r2SCAN gives a neutral vacancy on the O sublattice (VO) in Na2 O3 S1 (P-3) (36-atom simulation cell, with respect to the elemental phases) a formation energy of 4.0 eV.